DFT results

| formula | space group | system | method | remark | result |
|---|---|---|---|---|---|
| MgZn3O4 | Amm2 | - | r²SCAN | - | conduction-band effective mass 0.26 m₀ |
| Sn$_2$Sr$_2$Se$_3$Te$_3$ | Cm | - | MACE-MPA-0 (machine-learned potential) | doubtful: it relaxed to a cell whose proportions differ from the given one's by over 8% | softest optical mode frequency at q = 0 (negative if unstable) -35.87 cm^-1 |
| NbWMo2S8 | Cm | -1.2% uniaxial strain along [010] | GFN1-xTB (tight binding) | doubtful: the average over energy may be far from the value at the Fermi level itself, and can even change the other way | mean density of states in a window of roughly ±0.4 eV centred on E$_F$ 0.361 states/eV per atom |
| Ru$_6$MoTi | P$\bar{6}$m2 | (11$\bar{2}$0) biaxial strain, ε = +0.8% | PET-MAD-S 1.6 (machine-learned potential) | - | volume 14.1 Å³ per atom |
| TiS2 | - | sheet | LDA | without LO-TO splitting | highest-frequency Γ mode without LO–TO splitting 389 cm^-1 |
| Bi$_3$Sb$_5$ | R3m | - | MACE-MPA-0+D3(BJ) (machine-learned potential) | - | bulk modulus B 30 GPa |
| RuCuBaYO$_5$ | P4mm | (001) biaxial strain, ε = +0.8% | GGA-PBEsol | doubtful | maximum local spin moment 0.359 Bohr magnetons |
| Co$_{12}$W$_2$TaTi | Amm2 | (001) biaxial strain, ε = +0.75% | EAM (force field) | - | volume 12.5 Å³ per atom |
| α-Na$_2$CO$_3$ | - | +4.5% biaxial strain in (0001), no Poisson relaxation | GGA-PBE | - | conduction-band effective mass 0.61 m₀ |
| NbZrPbBaO$_6$ | F$\bar{4}$3m | - | SevenNet-l3i5 (machine-learned potential) | - | volume 14.7 Å³ per atom |
| Cr$_2$NaO$_4$ | Pnma | - | PBE+U | - | net magnetization 0.71 μB per atom |
| ScC$_2$ | P6/mmm | - | r²SCAN | doubtful: it includes the strain energy of another functional's geometry | E$_f$ 0.36 eV/atom |
| GePtS$_2$Se$_2$ | P3m1 | (0001) biaxial strain, ε = +1.5% | PBE+D3(BJ) | - | ε$_{zz}$ (z normal to the (0001) plane) -1.972 % |
| VHfO$_4$ | R$\bar{3}$m | - | GGA-PBE | - | mean density of states in a window of roughly ±0.2 eV centred on E$_F$ 0.485 states/eV per atom; degree of spin polarisation around E$_F$ 100 %; maximum local spin moment 1.050 Bohr magnetons |
| ZrHfLaRbO$_6$ | Cm | +3% shear, axes [010] and [001] | GGA-PBE | - | harmonic mean of the directional hole effective masses 1.415 m₀; strain energy E$_s$ 3.020 meV/atom; τ$_{shear}$ 2.231 GPa |
| ZrTaC2 | R-3m | - | optB88-vdW | - | volume 12.0 Å³ per atom |
| hexagonal WO$_3$ | P6/mmm | at 1.5 GPa | r²SCAN | - | harmonic mean of the directional hole effective masses 1.860 m₀ |
| ZrHfSiO6 | P2 | +1.5% uniaxial strain along [010] | CHGNet 0.3.0+D3(BJ) (machine-learned potential) | - | volume 20.8 Å³ per atom |
| VTiSi$_4$ | F222 | - | LDA (VWN) | - | mean density of states in a window of roughly ±0.2 eV centred on E$_F$ 0.322 states/eV per atom |
| antifluorite Na$_2$O | - | - | HSE06@PBE | - | calculated band gap 3.51 eV |
| hcp In | P6$_3$/mmc | - | SCAN | - | mean density of states in a window of roughly ±0.2 eV centred on E$_F$ 0.437 states/eV per atom; ⟨v$_F$⟩ 14.52 10⁵ m/s |
| InSc$_2$N$_3$ | Immm | - | AM05 | doubtful | harmonic mean of the directional hole effective masses 0.577 m₀ |
| ZnMgSe$_2$ | R3m | - | MACE-MPA-0+D3(BJ) (machine-learned potential) | - | bulk modulus B 56 GPa |
| AlMo$_4$Se$_8$ | F$\bar{4}$3m | - | GGA-PBEsol | doubtful | mean density of states in a window of roughly ±0.4 eV centred on E$_F$ 0.377 states/eV per atom; degree of spin polarisation around E$_F$ -20.44 % |